Simulation summary

clean AlN(10-10), C atom (bonded to H and 2 C; one of 3 alike) of intact adsorbed RuCp2, adsorbed at an areal density of 1.08/nm² / r2SCAN ΔSCF on r2SCAN+rVV10 geometries (remark: not checked against measurements; partly dissociated, with a bond stretched by over 18%) / core-level C 1s binding-energy shift (relative to C bonded to H, 2 C and Ru in gaseous RuCp2): -0.45 eV / initial-state part of the C 1s shift (relative to C bonded to H, 2 C and Ru in gaseous RuCp2): 0.92 eV / final-state (screening) part of the C 1s shift (relative to C bonded to H, 2 C and Ru in gaseous RuCp2): -1.37 eV
gaseous HfI3, name: hafnium triiodide / B2GP-PLYP-D3(BJ)//ωB97X-D3(BJ) (remark: not checked against measurements) / IP_vert: 7.26 eV / adiabatic ionization energy (AIE): 7.16 eV
Mg in place of Ti paired with a vacancy of O at the head-to-tail 90° domain wall on (101) in tetragonal PbTiO3, charge 0, defect at (0.5, 0.5, 0.5) and (0.5, 0.5, 0) of the non-polar parent's cell, one defect per 89 Å² of wall / r2SCAN on r2SCAN+rVV10 geometries (remark: not checked against measurements) / binding energy of the defect to the domain wall, positive for attraction: 0.340 eV / absolute value of the defect energy difference between the two domains: 0.106 eV
3R-MoS₂ (R3m, rhombohedral), silicon interstitial defect / r2SCAN+rVV10 / minimum Si–S interatomic distance in charge state 0: 2.16 Å
amorphous InGaZnO₄ generated with a cooling rate of 270 K/ps, Ga atom (bonded to 4 O; to 5 O without the defect; 2.35 Å from the defect) at an O vacancy (charge 0; the missing O was bonded to 1 In, 2 Ga and 1 Zn; nearest metals Ga at 1.5 Å, Zn at 1.7 Å, Ga at 2.4 Å, In at 2.5 Å and In at 3.5 Å) / HSE06 on r2SCAN geometries (remark: such values missed their lab check; a learned potential made the glass) / ⁷¹Ga NMR quadrupolar coupling parameter C_Q: 13.8 MHz
loss of one H atom from adsorbed CH₃C(CH₂)OH to the surface, forming CH₃C(CH)OH* and H*, on Si-terminated CoSi₂(111) / harmonic transition-state theory on optB88-vdW//rev-vdW-DF2 (remark: the same calculation in rev-vdW-DF2 missed its lab check on barriers) / log10 of the forward rate coefficient in s⁻¹ at 200 °C: 7.1 / log10 of the forward rate coefficient in s⁻¹ at 300 °C: 8.1 / log10 of the forward rate coefficient in s⁻¹ at 400 °C: 8.7 / log₁₀(k_−1/s⁻¹), reverse step, per site with θ = 1 for each reacting adsorbate, T = 300 °C: 6.4 / common logarithm of the reaction probability per molecule striking the surface from the gas at 300 °C: -1.8
native cobalt oxide, modelled as wurtzite CoO(0001) with 5.7 bridging OH/nm², tetrakis(dimethylamido)molybdenum adsorbed, supercell area of 1.40 nm² / r2SCAN+rVV10 (remark: an electron probably moves on adsorption; includes a rearrangement of the surface) / adsorption-induced change in cell dipole moment, positive with the positive end outward: 0.58 e Å / adsorption-energy ZPE correction: 0.10 eV / adsorption entropy ΔS_ads at 250 °C and 1 bar, harmonic approximation: -249 J/(mol K)
Hf(NEt2)4 adsorbed on bare Cu(111), molecularly adsorbed at 0.67 per nm² / r2SCAN+rVV10 (remark: this method missed its lab check) / adsorption energy, negative when adsorption is favourable: -1.65 eV
rutile TiO₂ with 2 Ti replaced by Ga and 1 oxygen vacancy in a supercell of 8 formula units, lowest-energy configuration found, (001) film under -2% biaxial strain, space group Cm / DD-PBE0 on r2SCAN+rVV10 geometries (remark: not checked against measurements) / calculated band gap E_g: 3.51 eV
Pb (Fm-3m, cubic), intrinsic SF on (111) / LDA on r2SCAN geometries / planar fault energy: 49.2 mJ/m²
gaseous ZrCl3(NEtMe), name: trichloro(ethylmethylamido)zirconium / ωB97X-D3(BJ) / length of the shortest bond between central Zr and ligand Cl: 2.339 Å / longest center-to-ligand Zr–Cl distance: 2.354 Å / interatomic distance d(Zr-N): 1.964 Å / smallest Cl–Zr–Cl valence angle: 110 deg / maximum bond angle θ(Cl-Zr-Cl): 112 deg / Cl-Zr-N bond angle (min.): 107 deg
reaction O2* → 2 O* on Ir(111) precovered with 1.9 (MeCp) per nm², A = 1.61 nm² / optB88-vdW//rev-vdW-DF2 (remark: not checked against measurements) / reaction energy for separately adsorbed reactants and products: -2.26 eV
SiOCH, modeled as methylated amorphous SiO₂ with 2.8 Si-CH₃ and 1.4 OH per nm², reaction [C7H5O2]* + Ru(tmm)(CO)3 → [C7H5O2]Ru(tmm)(CO)2* + CO (Ru(tmm)(CO)3 = tricarbonyl(trimethylenemethane)ruthenium) at a full inhibitor layer of benzoic acid (bound by PhCOOH + OH* → C7H5O2* + H2O; 0.7 per nm²), supercell area of 1.45 nm² / r2SCAN+rVV10 (remark: an unconfirmed saddle; one patch of a glass that a learned potential made; the slab may have a lower form) / Ru–O distance between the reacting atoms in the transition state: 2.66 Å / Ru–C distance between the reacting atoms in the transition state: 2.83 Å
intermetallic Sc₂Au₂Sn (P4/mbm, tetragonal), crystal structure from r2SCAN / LAK + Boltzmann transport with a constant mean free path (remark: the same calculation in r2SCAN missed its lab check; so anisotropic that a polycrystal's value can lie far from the mean) / apparent Hall density at T = 295 K based on the magnitude of the average R_H: 2.88 ×10²² cm⁻³ / Hall mobility μ_H at 295 K per nanometer of mean free path: 1.16 cm2/V·s
hydrogenated amorphous silicon carbonitride (SiCN:H) with 39% H (modelled as Si36N22C28H54), reaction Si-H + H2O → Si-OH + H2 of one molecule with one Si-H bond, at one 1.48 Å bond picked for a low product, with the attacked Si bonded to 2 H, 1 N and 1 C, and the leaving H to 1 Si / r2SCAN+rVV10 (remark: this method missed its lab check on reaction energies; the glass is a bond-switching model) / Gibbs free energy of reaction at 25 °C with the byproduct released to the gas phase and each gas at 1 bar: -1.28 eV / Gibbs free energy of reaction at 400 °C with the byproduct released to the gas phase and each gas at 1 bar: -1.14 eV / Gibbs free energy of reaction at 900 °C with the byproduct released to the gas phase and each gas at 1 bar: -0.98 eV
the reaction AlH(CH3)Cl* → AlHCl* + CH3* on Al-terminated γ-TiAl(110) / harmonic transition-state theory on RPBE//rev-vdW-DF2 / log10 of the forward rate coefficient in s⁻¹ at 200 °C: 7.0 / log10 of the forward rate coefficient in s⁻¹ at 300 °C: 8.0 / log10 of the forward rate coefficient in s⁻¹ at 400 °C: 8.7 / log₁₀(k_−1/s⁻¹), reverse step, per site with θ = 1 for each reacting adsorbate, T = 300 °C: 9.9 / common logarithm of the reaction probability per molecule striking the surface from the gas at 300 °C: -0.2
N dangling bond (backed by two Si) with added H near the interface of SiO2 on Si3N4, 4.4 angstroms inside the Si₃N₄ (amorphous) from interface 1 / HISS (remark: one site in one model; shallow levels aren't counted; a lower structure may be missing) / q for E_VBM ≤ E_F ≤ E_CBM in a-Si₃N₄: 0.00 e
bare (110) face of molybdenum, reaction [C5H13O2Si]* + Ru(EtCp)2 → EtCp* + [C5H13O2Si]Ru(EtCp)* (Ru(EtCp)2 = bis(ethylcyclopentadienyl)ruthenium) at a full inhibitor layer of trimethoxy(propyl)silane (bound by Si(nPr)(OMe)3 → SiC5H13O2* + CH2O* + ½ H2; 2.0 per nm²), cell footprint 1.54 nm², gas pressure set to 10 Pa / transition-state theory on r2SCAN+rVV10 (remark: not checked against measurements; from a constrained structure, not a true saddle; the final products' energy is unknown; with estimated vibrations) / log10 of the net turnover frequency in s⁻¹ at 150 °C, neglecting competing reactions: -38.2 / log10 of the net turnover frequency in s⁻¹ at 250 °C, neglecting competing reactions: -31.2 / log10 of the net turnover frequency in s⁻¹ at 350 °C, neglecting competing reactions: -26.4
the gas-phase ion-pair formation e⁻ + SnMeF3 → SnF3⁻ + CH3⁺ + e⁻ / ωB97M-V//ωB97X-D3(BJ) (remark: not checked against measurements) / thermodynamic threshold (T = 0 K): 8.65 eV
substrate-free ZrO₂ film 6 cation layers thick, cut parallel to the (001) plane of the antipolar Pbca crystal, indices based on a 10.1 × 5.3 × 5.1 Å unit cell, bare surfaces / r2SCAN+rVV10 (remark: not checked against measurements) / average bond length of 2-fold coordinated surface O: 2.00 Å / mean QTAIM charge of surface O with 2 nearest-neighbour cations: -1.27 e / average bond length of 3-fold coordinated surface O: 2.14 Å / mean QTAIM charge of surface O with 3 nearest-neighbour cations: -1.33 e / average bond length of 4-fold coordinated surface O: 2.25 Å / mean QTAIM charge of surface O with 4 nearest-neighbour cations: -1.36 e
single molybdenum atom on the (0001) face of titanium, adsorbed without reacting with the surface / RPBE (remark: the same calculation in r2SCAN+rVV10 missed its lab check; the slab's magnetism may be an artefact) / atomic binding energy to the surface, referenced to the atom in vacuum (positive if bound): 4.19 eV
pristine (001) facet of C54-type TiSi₂, F atom (bonded to Ti of the surface) of reacted WF6 (split into F4W (on Si and Ti), F (on Si and Ti) and F (on Ti)), adsorbed at an areal density of 0.64/nm² / RPBE ΔSCF on r2SCAN+rVV10 geometries (remark: its lab check passed, but had no case like this; the thin slab distorts; the surface is metastable, as it has a lower form; other products may be lower) / fluorine 1s electron binding energy below the Fermi level after calibration against a single experimental peak: 683.65 eV
β-Si₃N₄ (P6₃/m, hexagonal), magnesium on the silicon site, charge 0, spin 1, about Cs symmetry, nucleus: N with 2 Si at 1.73 Å and 1 Mg at 2.02 Å, 3.09 Å from the atom with the most spin / PBEsol on HSE06 geometries / ¹⁴N isotropic hyperfine coupling constant: 4.01 MHz / ¹⁴N dipolar HFCC A_dip (A∥ = A_iso + 2A_dip): 8.84 MHz / ¹⁴N quadrupole coupling constant e²qQ/h: 1.63 MHz / Voronoi spin population of the atom: 0.379 electrons
Ga-Zn-O in the amorphous phase (Ga:Zn at. ratio 1:1), Ga atom (bonded to 4 O; 3.15 Å from the defect) at interstitial H (charge +1; as a hydroxyl; nearest metals Ga at 2.4 Å, Ga at 2.4 Å, Ga at 2.9 Å, Ga at 3.1 Å and Ga at 3.7 Å) / r2SCAN meta-GGA (remark: not checked against measurements; a learned potential made the glass; without the cell's charged background, about 0.2 eV higher per unit of positive charge; with the core hole its sign may differ) / Ga 1s XPS binding energy shift (initial-state approximation) referenced to the mean of all Ga sites in the defect-free film: 0.31 eV / initial-state contribution to the Ga 1s binding energy shift, referenced to the same atom with no defect present: 0.00 eV
aqueous ligand substitution ([Pb(HO₂)(H₂O₂)(OH)(H₂O)] + HO₂⁻ = [Pb(HO₂)₃(H₂O)]⁻ + H₂O), ligand, in any protonation state: peroxide / PBE0-D3(BJ)/SMD//B3LYP-D4 with 12 explicit outer waters (remark: the same calculation in ωB97M-V/SMD missed its lab check; the method's mean absolute error on like measurements is 2.2 log units) / log K for binding at 25 °C: 1.5
gas-phase reaction Rh2Cl2(CO)4 → 2 RhCl(CO)2 / ωB97M-V//PBE0-D3(BJ) (remark: not checked against measurements) / dissociation enthalpy ΔH_diss at 298 K: 247.8 kJ mol⁻¹
H-H bond scission in adsorbed H₂ to give 2 H* on Rh(211) precovered by 15.0 H nm⁻², A = 1.07 nm² / RPBE//rev-vdW-DF2 (remark: not checked against measurements; a pose with a barely broken bond is lower; an adsorbed state may be short-lived; only a state on top of the layer, and a chemisorbed one may have been missed; it may split as it lands) / reaction energy for separately adsorbed reactants and products: -0.40 eV
reaction Rh(Cp)* → Rh* + (Cp)* on Si-terminated MnP-type RhSi(011) (axes b < a < c) / optB88-vdW//rev-vdW-DF2 (remark: this method puts whole depositions too far uphill) / reaction energy for separately adsorbed reactants and products: 1.15 eV
Si0.5Ge0.5(100)-(2×1), with one Cl on each dimer atom, etch step (*Si)SiCl3 + Cl(g) → *Si• + SiCl4(g) (Cl• breaking the last Si-Si back bond; once the site has reacted with 2 Cl2), 1.22 nm² cell / r2SCAN+rVV10 (remark: includes the strain of a crowded layer; one random arrangement of the alloy) / zero-point vibrational energy correction to the barrier from the adsorbed state: -0.01 eV
Sb-doped 3C-SiC (F-43m) with 3.7% of the C sites substituted (1.8×10²¹ cm⁻³), periodic dopants in charge state q = 0, undoped lattice parameters from r2SCAN, w/o SOC / HSE06 on r2SCAN geometries (remark: this method missed its lab check) / optical mass for the same number of electrons added to the frozen bands of the undoped host: 0.371 m_e / rigid-band unscreened plasma energy of the pristine host at equal electron density: 2.58 eV
gas-phase dissociative electron attachment e⁻ + ZrF4(NCMe) → ZrF3(NCMe)⁻ (rearranged) + F, NCMe: acetonitrile / B2GP-PLYP-D3(BJ)//ωB97X-D3(BJ) (remark: not checked against measurements) / thermodynamic threshold (T = 0 K): 4.25 eV
amorphous HfO2 with 6.7 OH per nm², H2O adsorbed on a full inhibitor layer of acetylacetone (enol) (bound by Hacac + OH* → C5H7O2* + H2O; 3.3 per nm²), 1.19 nm² cell / rev-vdW-DF2//r2SCAN+rVV10 (remark: r2SCAN+rVV10 missed its lab check on layers' densities and losses; one patch of a glass that a learned potential made) / adsorption energy for molecular (undissociated) adsorption, negative if favorable: -0.80 eV